First-principles data

At the r2SCAN+U level, triclinic LiNi2MnO4 (P1, #1) shows a largest atomic moment of 3.46 μB, a magnetisation of 0.96 T and a lead of parallel spins over the best other order of -39 meV per magnetic atom.
At the r2SCAN+rVV10 level, trigonal La2Mg3Sb4 (P-3m1, #164) shows a volume of 32 Å³ per atom.
According to DFT-PBE, tetragonal LiCuMnS2 (P-4m2, #115) has a formation energy of -0.7 eV per atom.
According to r2SCAN+rVV10, monoclinic Cs2RbMnCl6 (C2/m, #12) has a formation energy of -2.0 eV per atom.
According to DFT-r2SCAN, HgZn2F6 (Pmn21) has a net magnetic moment of 0.0 μB per atom.
At the DFT-r2SCAN level, NaCuF6 (R-3) shows a net magnetic moment of 0.0 μB per atom.
At the DFT-r2SCAN level, Mn2Ni3Si3 (P63/mcm) shows a volume of 13 Å³ per atom.
At the DFT-HSE06 level, monoclinic Li4V5O8(AsO4)3 (Pm, #6) shows a calculated least direct gap of 3.07 eV and a density of 3.50 g/cm³.
At the DFT-r2SCAN level, orthorhombic K2InBi (Ibca, #73) shows a volume of 40 Å³ per atom.
According to DFT-PBE, hexagonal LaRhIn (P-62m, #189) has a volume of 24 Å³ per atom.
According to r2SCAN+rVV10, tetragonal BiNpTe (I4/mmm, #139) has a net magnetic moment of 0.0 μB per atom.
At the r2SCAN+rVV10 level, orthorhombic MnFeAsTe (Pmm2, #25) shows a density of 5.52 g/cm³, an energy above competing phases of 211 meV/atom and a cohesive energy of 3.62 eV/atom.
At the DFT-r2SCAN level, orthorhombic Zr3B4 (Immm, #71) shows a formation energy of -0.9 eV per atom.
At the G₀W₀@r2SCAN level, hexagonal TlBiPo2 (P63/mmc, #194) (start: r²SCAN) shows a least direct gap by G0W0 from r2SCAN of 0.51 eV and an excess of the least direct gap over the band gap by G0W0 from r2SCAN of 0.02 eV.
According to r2SCAN+rVV10, triclinic VReO6 (P1, #1) has a density of 5.47 g/cm³ and a cohesive energy of 5.76 eV/atom.
According to DFT-PBEsol, Sc6NpO12 (R-3) (remark: the magnetic order is undecided) has a net magnetic moment of 0.1 μB per atom.